Simulation summary

When substitutional carbon on the oxygen site in corundum (Al2O3) (total magnetic moment 2 μB for q = 0 and 1 μB for q = -1) is calculated with HISS (remark: such values missed their lab check), the FWHM at 0 K of the luminescence from electron capture by a centre of charge 0 is 0.80 eV and the full width at half maximum of the emission band at 0 K for hole capture at charge -1 is 0.79 eV.

When antisite carbon on the silicon sublattice adjacent to substitutional magnesium on the silicon site in 4H-CSi (hk configuration on Si sites, total magnetic moment 3 μ_B for q = +1 and 2 μ_B for q = 0) is calculated with r²SCAN (remark: the spin is unsure; such values missed their lab check), the FWHM at 0 K of the luminescence from electron capture by a centre of charge +1 is 0.31 eV.

When substitutional rhodium on the gallium site in beta-Ga2O3 [C2/m] (Ga site in a shell of 6 O, mean radius 2.00 Å, charge states +1 and 0 with net moments of 1 μB and 0 μB respectively) is calculated with HISS (remark: such values missed their lab check), the FWHM at 0 K of the luminescence from electron capture by a centre of charge +1 is 0.55 eV.

When substitutional silicon on the arsenic site adjacent to a gallium vacancy in zincblende AsGa [F-43m] (total magnetic moment 0 μB for q = -2 and 1 μB for q = -3) is calculated with DD-r²SCAN (remark: the pair isn't bound at some charges; such values missed their lab check), the full width at half maximum of the emission band at 0 K for hole capture at charge -3 is 0.11 eV.

When substitutional arsenic adjacent to fluorine in an interstitial position in c-Si (total magnetic moment 0 μB for q = +2 and 1 μB for q = +1) is calculated with HISS (remark: one charge is never the lowest (negative U); the pair isn't bound at some charges; such values missed their lab check), the FWHM at 0 K of the luminescence from electron capture by a centre of charge +2 is 0.09 eV and the full width at half maximum of the emission band at 0 K for hole capture at charge +1 is 0.23 eV.

When substitutional aluminum on the germanium site in quartz-type GeO2 (overall spin moment 2 μB when the defect charge is +1, 1 μB when it is 0, metastable arrangement when it is 0) is calculated with DD-r²SCAN (remark: such values missed their lab check), the FWHM at 0 K of the luminescence from electron capture by a centre of charge +1 is 0.65 eV.

When B on Al's site next to a vacancy of N in wurtzite AlN [P63mc] (net spin 0 μB at charge +3 and 1 μB at charge +2) is calculated with HISS (remark: such values missed their lab check), the FWHM at 0 K of the luminescence from electron capture by a centre of charge +3 is 0.56 eV.

When substitutional phosphorus on the nitrogen site adjacent to fluorine in an interstitial position in α-GaN (overall spin moment 0 μB when the defect charge is +3, 1 μB when it is +2, metastable arrangement when it is +3) is calculated with HISS (remark: it has rearranged away from the named sites; one charge is never the lowest (negative U); such values missed their lab check), the FWHM at 0 K of the luminescence from electron capture by a centre of charge +3 is 0.42 eV.

When substitutional technetium on the zirconium site in baddeleyite (O2Zr) (total magnetic moment 0 μB for q = +3 and 1 μB for q = +2) is calculated with DD-r²SCAN (remark: such values missed their lab check), the FWHM at 0 K of the luminescence from electron capture by a centre of charge +3 is 0.54 eV.

When substitutional scandium on the hafnium site adjacent to copper in an interstitial position in monoclinic HfO2 [P2_1/c] (total magnetic moment 1 μB for q = +1 and 0 μB for q = 0) is calculated with DD-r²SCAN (remark: such values missed their lab check), the FWHM at 0 K of the luminescence from electron capture by a centre of charge +1 is 0.46 eV.

We ran HISS on substitutional selenium in C [Fd-3m] (overall spin moment 1 μB when the defect charge is -1, 0 μB when it is -2, metastable arrangement when it is -1) (remark: such values missed their lab check) and found that its full width at half maximum of the emission band at 0 K for hole capture at charge -2 is 0.21 eV.

When B on N's site in BN [F-43m] (net spin 2 μB at charge 0 and 1 μB at charge -1) is calculated with DD-r²SCAN (remark: the spin is unsure; such values missed their lab check), the FWHM at 0 K of the luminescence from electron capture by a centre of charge 0 is 0.75 eV and the full width at half maximum of the emission band at 0 K for hole capture at charge -1 is 0.71 eV.

When substitutional copper on the lanthanum site in hexagonal La2O3 [P-3m1] (total magnetic moment 1 μB for q = -1 and 0 μB for q = -2) is calculated with HISS (remark: it has rearranged away from the named sites; one vibration describes it poorly; the host also self-traps holes; such values missed their lab check), the full width at half maximum of the emission band at 0 K for hole capture at charge -2 is 0.39 eV.

We ran HISS on Ti on In's site next to a vacancy of In in bixbyite In2O3 [Ia-3] (on the In site with 6 O neighbours at a mean 2.18 Å and the In site with 6 O neighbours at a mean 2.19 Å, net spin 1 μB at charge -1 and 0 μB at charge -2, in a metastable form at charge -1) (remark: one charge is never the lowest (negative U); the host also self-traps holes; such values missed their lab check) and found that its full width at half maximum of the emission band at 0 K for hole capture at charge -2 is 0.49 eV.